Calculated properties

## cupric oxide (Pnma, orthorhombic)
HSE06+D3(BJ) results
calculated band gap E_g: 0.0 eV

## delta′-dititanium nitride (I41/amd, tetragonal)
HSE12s results
calculated band gap E_g: 0.0 eV

## SrClI (P4/nmm, tetragonal)
GW (G₀W₀@HSE06) results
calculated band gap E_g: 6.3 eV

## CsBrF2 (P63/mmc, hexagonal)
CAM-B3LYP+SOC results
calculated band gap E_g: 7.9 eV

## Pb3GeSe4 (R-3m)
HSE06 hybrid DFT results
calculated band gap E_g: 0.4 eV

## Sn2TiS2Se4 (P-3m1, trigonal)
HLE16 results
remark: doubtful: the gap is so narrow that the bands may be crossed or inverted
calculated band gap E_g: 0.1 eV

## Nb3Ir (Pm-3n, cubic), (001) plane strained biaxially by -0.5%
HSE06 hybrid DFT results
calculated band gap E_g: 0.0 eV
measured: unstrained Nb3Ir (A15, Pm-3n): band gap = 0 eV (a metal, no gap)

## InAl5As3P3 (P3m1), -2% biaxial strain in the (0001) plane
DFT (PBEsol) results
calculated band gap E_g: 0.3 eV

## TeS3 (R-3c, rhombohedral)
HSE12 results
calculated band gap E_g: 0.0 eV

## lithium potassium sulfate (F-43m, cubic)
WC results
calculated band gap E_g: 5.1 eV

## AgCuF6 (R-3, rhombohedral), (11-20) plane strained biaxially by +2.4%
HISS results
calculated band gap E_g: 3.4 eV

## Zn6SeS5 (P-62m, hexagonal)
HSEsol results
calculated band gap E_g: 1.1 eV